{"compound": "HfN2V", "space_group": "#123", "method": "MACE-MPA-0 (machine-learned potential)", "remark": "without LO-TO splitting", "highest zone-center phonon [cm-1]": 465}
{"compound": "2H-WSe2", "space_group": "P63/mmc", "method": "PET-OMAD-S (machine-learned potential)", "remark": "doubtful: it includes the strain energy of another functional's geometry", "formation energy [eV/atom]": -0.58, "experimental value": "formation enthalpy -185.5 kJ/mol (powder, 298.15 K, fluorine combustion calorimetry)"}
{"compound": "NiP4Sn3", "space_group": "#121", "system": "pressure: 4 GPa", "method": "PBE", "lattice constant a [Å]": 5.625, "lattice constant c [Å]": 11.29, "density [g/cm³]": 5.007, "mean distance to the nearest neighbour [Å]": 2.304, "mean distance from the Sn site to its 4 nearest neighbours [Å]": 2.546}
{"compound": "HfO6Zr2", "space_group": "#164", "method": "optB86b-vdW", "calculated smallest direct gap [eV]": 3.671}